First-principles data

Q: What does r2SCAN+rVV10 give for CdAlCl4 (space group P-1)?
A: The εs is 5.5.